Simulation summary

| crystal | case | functional | remark | O 1s binding energy shift in the initial-state approximation, relative to the O mean in the pristine film [eV] | change in the atom's initial-state O 1s binding energy on introducing the defect [eV] |
|---|---|---|---|---|---|
| amorphous ternary oxide containing indium and zinc in a mole ratio of 1 to 5 | O atom (bonded to 1 In and 3 Zn; 3.23 Å from the defect) at an O vacancy holding one H (charge +1; as H on metal; the missing O was bonded to 4 Zn; nearest metals Zn at 1.9 Å, Zn at 2.0 Å, Zn at 2.2 Å, Zn at 2.3 Å and Zn at 2.7 Å) | DFT-r2SCAN | not checked against measurements; a learned potential made the glass; without the cell's charged background, about 0.2 eV higher per unit of positive charge; with the core hole its sign may differ | 0.28 | 0.07 |
| amorphous mixed oxide of indium, gallium and zinc in the atomic proportions 2:3:1 | O atom (bonded to 2 In and 2 Ga; 3.49 Å from the defect) at an O vacancy holding one H (charge -1; as H on metal; the missing O was bonded to 2 In, 1 Ga and 1 Zn; nearest metals In at 1.7 Å, Zn at 2.2 Å, Ga at 2.3 Å, In at 3.1 Å and Ga at 3.4 Å) | DFT-r2SCAN | not checked against measurements; a learned potential made the glass; it may ionize in a larger cell; metals trap two of the electrons, and in HSE06 such forms are almost never as stable as charge +1; without the cell's charged background, about 0.2 eV higher per unit of positive charge; with the core hole its sign may differ | 0.49 | 0.24 |
| amorphous In-Ga-Zn oxide (In:Ga:Zn = 1:4:1) | O atom (bonded to 1 In, 1 Ga and 2 Zn; 3.26 Å from the defect) at an O vacancy (charge 0; the missing O was bonded to 3 Ga; nearest metals Ga at 1.2 Å, Ga at 1.7 Å, Ga at 3.0 Å, Zn at 3.1 Å and Ga at 3.5 Å) | DFT-r2SCAN | not checked against measurements; a learned potential made the glass; with the core hole its sign may differ | -0.48 | -0.11 |
| amorphous mixed oxide of indium, gallium and zinc in the atomic proportions 3:1:1 | O atom (bonded to 3 In and 1 Ga; 3.06 Å from the defect) at an O vacancy (charge 0; the missing O was bonded to 3 In; nearest metals In at 1.7 Å, In at 1.9 Å, In at 2.0 Å, In at 3.6 Å and Zn at 3.7 Å) | DFT-r2SCAN | not checked against measurements; a learned potential made the glass; with the core hole its sign may differ | 0.41 | 0.15 |
| amorphous In-Ga oxide (In:Ga = 1:5) | O atom (bonded to 1 In and 2 Ga; 2.85 Å from the defect) at an O vacancy holding one H (charge -1; as H on metal; the missing O was bonded to 1 In and 2 Ga; nearest metals Ga at 1.4 Å, Ga at 1.6 Å, In at 2.4 Å, Ga at 2.9 Å and Ga at 3.4 Å) | DFT-r2SCAN | not checked against measurements; a learned potential made the glass; metals trap two of the electrons, and in HSE06 such forms are almost never as stable as charge +1; without the cell's charged background, about 0.2 eV higher per unit of positive charge; with the core hole its sign may differ | -0.79 | -0.34 |
| amorphous InGaZnO4 (a-InGaZnO4) | O atom (neighbours Ga at 1.84 Å (which has 4 O), Zn at 1.93 Å (4 O), Zn at 2.04 Å (4 O); 2.97 Å from the defect) at an O vacancy holding one H (charge -1; as H on metal; the missing O was bonded to 1 Ga and 3 Zn; nearest metals Zn at 1.6 Å, Zn at 1.8 Å, Ga at 1.9 Å, Zn at 2.0 Å and In at 3.4 Å) | DFT-r2SCAN | not checked against measurements; a learned potential made the glass; metals trap two of the electrons, and in HSE06 such forms are almost never as stable as charge +1; without the cell's charged background, about 0.2 eV higher per unit of positive charge; with the core hole its sign may differ | -0.28 | -0.45 |
| amorphous In-Ga-Zn oxide (In:Ga:Zn = 1:2:1) | O atom (bonded to 2 In, 1 Ga and 1 Zn; 3.44 Å from the defect) at interstitial H (charge +1; as a hydroxyl; nearest metals Zn at 2.3 Å, In at 2.4 Å, Ga at 2.6 Å, In at 2.6 Å and Ga at 2.8 Å) | DFT-r2SCAN | not checked against measurements; a learned potential made the glass; without the cell's charged background, about 0.2 eV higher per unit of positive charge; with the core hole its sign may differ | 0.31 | 0.13 |
| amorphous ternary oxide containing gallium and zinc in a mole ratio of 1 to 1 | O atom (bonded to 3 Ga; to 2 Ga without the defect; 2.60 Å from the defect) at interstitial H (charge -1; as H on metal; nearest metals Ga at 1.5 Å, Zn at 2.1 Å, Ga at 2.7 Å, Zn at 2.9 Å and Ga at 3.1 Å) | DFT-r2SCAN | not checked against measurements; a learned potential made the glass; usually not the lowest form at this charge; includes a lasting rearrangement of the glass; without the cell's charged background, about 0.2 eV higher per unit of positive charge; with the core hole its sign may differ | -0.66 | 0.04 |
| amorphous ternary oxide containing gallium and zinc in a mole ratio of 1 to 5 | O atom (bonded to 4 Zn; 2.99 Å from the defect) at an O vacancy (charge +2; the missing O was bonded to 4 Zn; nearest metals Zn at 2.1 Å, Zn at 2.6 Å, Zn at 2.7 Å, Zn at 2.8 Å and Zn at 3.4 Å) | DFT-r2SCAN | not checked against measurements; a learned potential made the glass; without the cell's charged background, about 0.2 eV higher per unit of positive charge; with the core hole its sign may differ | 0.36 | 0.45 |
| amorphous ternary oxide containing indium and zinc in a mole ratio of 1 to 2 | O atom (neighbours Zn at 1.96 Å (which has 4 O), Zn at 2.09 Å (4 O), Zn at 2.10 Å (4 O), In at 2.21 Å (5 O); 3.03 Å from the defect) at an O vacancy (charge +2; the missing O was bonded to 4 Zn; nearest metals Zn at 2.0 Å, Zn at 2.4 Å, Zn at 2.8 Å, Zn at 2.8 Å and Zn at 3.1 Å) | DFT-r2SCAN | not checked against measurements; a learned potential made the glass; includes a lasting rearrangement of the glass; without the cell's charged background, about 0.2 eV higher per unit of positive charge; with the core hole its sign may differ | 0.45 | 0.94 |
| amorphous mixed oxide of indium, gallium and zinc in the atomic proportions 1:1:4 | O atom (bonded to 2 In, 1 Ga and 1 Zn; 3.96 Å from the defect) at an O vacancy holding one H (charge -1; as H on metal; the missing O was bonded to 1 In and 2 Zn; nearest metals Zn at 1.6 Å, Zn at 1.8 Å, In at 1.8 Å, In at 2.8 Å and Zn at 2.8 Å) | DFT-r2SCAN | not checked against measurements; a learned potential made the glass; metals trap two of the electrons, and in HSE06 such forms are almost never as stable as charge +1; without the cell's charged background, about 0.2 eV higher per unit of positive charge; with the core hole its sign may differ | -0.09 | -0.10 |
| amorphous ternary oxide containing gallium and zinc in a mole ratio of 1 to 2 | O atom (bonded to 2 Ga and 1 Zn; 1.85 Å from the defect) at interstitial H (charge +1; as a hydroxyl; nearest metals Zn at 2.4 Å, Zn at 2.5 Å, Ga at 2.6 Å, Zn at 2.7 Å and Ga at 3.4 Å) | DFT-r2SCAN | not checked against measurements; a learned potential made the glass; includes a lasting rearrangement of the glass; without the cell's charged background, about 0.2 eV higher per unit of positive charge; with the core hole its sign may differ | 0.17 | 0.19 |
| amorphous ternary oxide containing indium and gallium in a mole ratio of 2 to 1 | O atom (neighbours In at 2.05 Å (which has 7 O), In at 2.09 Å (5 O), Ga at 2.11 Å (5 O), In at 2.14 Å (5 O); 2.52 Å from the defect) at interstitial H (charge -1; as H on metal; nearest metals Ga at 1.6 Å, In at 2.1 Å, In at 2.6 Å, In at 3.2 Å and In at 3.5 Å) | DFT-r2SCAN | not checked against measurements; a learned potential made the glass; usually not the lowest form at this charge; without the cell's charged background, about 0.2 eV higher per unit of positive charge; with the core hole its sign may differ | -0.16 | -0.77 |
| amorphous mixed oxide of indium, gallium and zinc in the atomic proportions 3:2:1 | O atom (bonded to 2 In and 1 Ga; 3.16 Å from the defect) at an O vacancy holding one H (charge +1; as H on metal; the missing O was bonded to 3 In and 1 Ga; nearest metals In at 2.1 Å, In at 2.3 Å, In at 2.3 Å, Ga at 2.4 Å and Ga at 3.7 Å) | DFT-r2SCAN | not checked against measurements; a learned potential made the glass; without the cell's charged background, about 0.2 eV higher per unit of positive charge; with the core hole its sign may differ | -0.47 | 0.15 |
| amorphous ternary oxide containing gallium and zinc in a mole ratio of 2 to 1 | O atom (neighbours Ga at 1.91 Å (which has 4 O), Ga at 1.97 Å (4 O), Ga at 2.09 Å (5 O), Zn at 2.25 Å (4 O); 2.0 Å from the defect) at an O vacancy (charge +2; the missing O was bonded to 2 Ga and 1 Zn; nearest metals Zn at 1.9 Å, Ga at 1.9 Å, Ga at 3.0 Å, Zn at 3.3 Å and Ga at 3.5 Å) | DFT-r2SCAN | not checked against measurements; a learned potential made the glass; without the cell's charged background, about 0.2 eV higher per unit of positive charge; with the core hole its sign may differ | 1.30 | 1.39 |
| amorphous Ga2O3 (a-Ga2O3) | O atom (bonded to 3 Ga; 2.92 Å from the defect) at interstitial H (charge -1; as H on metal; nearest metals Ga at 1.5 Å, Ga at 2.4 Å, Ga at 3.1 Å, Ga at 3.2 Å and Ga at 3.3 Å) | DFT-r2SCAN | not checked against measurements; a learned potential made the glass; usually not the lowest form at this charge; without the cell's charged background, about 0.2 eV higher per unit of positive charge; with the core hole its sign may differ | -0.85 | -0.16 |
| amorphous mixed oxide of indium, gallium and zinc in the atomic proportions 2:1:2 | O atom (bonded to 2 In, 1 Ga and 1 Zn; 2.84 Å from the defect) at an O vacancy with one H 3.5 Å away (charge -1; as H on metal; the missing O was bonded to 2 In and 1 Zn; the metals nearest to the vacant site are In at 1.6 Å, Zn at 1.7 Å, Zn at 1.8 Å, In at 3.6 Å and Zn at 4.0 Å) | DFT-r2SCAN | not checked against measurements; a learned potential made the glass; metals trap two of the electrons, and in HSE06 such forms are almost never as stable as charge +1; without the cell's charged background, about 0.2 eV higher per unit of positive charge; with the core hole its sign may differ | 0.45 | 0.12 |
| amorphous mixed oxide of indium, gallium and zinc in the atomic proportions 10:1:1 | O atom (bonded to 4 In; 3.91 Å from the defect) at an O vacancy (charge +2; the missing O was bonded to 2 In and 1 Zn; nearest metals Zn at 1.7 Å, In at 2.5 Å, In at 2.6 Å, In at 3.4 Å and In at 3.5 Å) | DFT-r2SCAN | not checked against measurements; a learned potential made the glass; without the cell's charged background, about 0.2 eV higher per unit of positive charge; with the core hole its sign may differ | 0.57 | -0.07 |
| amorphous In-Ga-Zn oxide (In:Ga:Zn = 4:1:1) | O atom (bonded to 3 In and 1 Zn; 2.81 Å from the defect) at an O vacancy (charge 0; the missing O was bonded to 2 In, 1 Ga and 1 Zn; nearest metals Zn at 1.7 Å, Ga at 2.0 Å, In at 2.4 Å, In at 2.6 Å and Ga at 3.2 Å) | DFT-r2SCAN | not checked against measurements; a learned potential made the glass; with the core hole its sign may differ | -0.33 | -0.15 |
| amorphous ternary oxide containing indium and zinc in a mole ratio of 2 to 1 | O atom (bonded to 3 In and 1 Zn; 3.22 Å from the defect) at an O vacancy holding one H (charge +1; as H on metal; the missing O was bonded to 4 In; nearest metals In at 1.9 Å, In at 2.1 Å, In at 2.4 Å, In at 2.6 Å and In at 3.3 Å) | DFT-r2SCAN | not checked against measurements; a learned potential made the glass; without the cell's charged background, about 0.2 eV higher per unit of positive charge; with the core hole its sign may differ | 0.01 | 0.04 |
| amorphous ternary oxide containing gallium and zinc in a mole ratio of 5 to 1 | O atom (bonded to 2 Ga and 1 Zn; 1.88 Å from the defect) at interstitial H (charge +1; as a hydroxyl; nearest metals Ga at 2.3 Å, Ga at 2.4 Å, Ga at 2.6 Å, Zn at 2.6 Å and Ga at 3.1 Å) | DFT-r2SCAN | not checked against measurements; a learned potential made the glass; without the cell's charged background, about 0.2 eV higher per unit of positive charge; with the core hole its sign may differ | 0.37 | 0.32 |
| amorphous ternary oxide containing indium and gallium in a mole ratio of 1 to 2 | O atom (bonded to 3 Ga; to 1 In and 3 Ga without the defect; 2.50 Å from the defect) at an O vacancy holding one H (charge -1; as H on metal; the missing O was bonded to 3 Ga; nearest metals Ga at 1.9 Å, Ga at 2.1 Å, Ga at 2.4 Å, Ga at 2.7 Å and Ga at 3.4 Å) | DFT-r2SCAN | not checked against measurements; a learned potential made the glass; it may ionize in a larger cell; metals trap two of the electrons, and in HSE06 such forms are almost never as stable as charge +1; without the cell's charged background, about 0.2 eV higher per unit of positive charge; with the core hole its sign may differ | -0.08 | 0.27 |
| amorphous ternary oxide containing indium and gallium in a mole ratio of 1 to 1 | O atom (bonded to 2 In and 1 Ga; 3.36 Å from the defect) at an O vacancy (charge +2; the missing O was bonded to 3 In and 1 Ga; nearest metals In at 2.3 Å, Ga at 2.4 Å, In at 2.6 Å, In at 2.8 Å and In at 3.8 Å) | DFT-r2SCAN | not checked against measurements; a learned potential made the glass; without the cell's charged background, about 0.2 eV higher per unit of positive charge; with the core hole its sign may differ | -0.30 | -0.13 |
| amorphous mixed oxide of indium, gallium and zinc in the atomic proportions 1:3:6 | O atom (bonded to 2 Ga and 2 Zn; 3.87 Å from the defect) at an O vacancy holding one H (charge +1; as H on metal; the missing O was bonded to 1 Ga and 2 Zn; nearest metals Zn at 1.8 Å, Ga at 1.8 Å, Ga at 2.8 Å, Zn at 2.9 Å and Zn at 3.4 Å) | DFT-r2SCAN | not checked against measurements; a learned potential made the glass; without the cell's charged background, about 0.2 eV higher per unit of positive charge; with the core hole its sign may differ | 1.09 | 0.04 |